| crystal | space group | case | functional | adsorption energy of CO by HSE06 [eV] |
|---|---|---|---|---|
| tetragonal HfZnAs<sub>2</sub> | I-42d, No. 122 | (100) face, slab: large | the study of adsorption in HSE06 (starting from r²SCAN's structures) | -0.96 |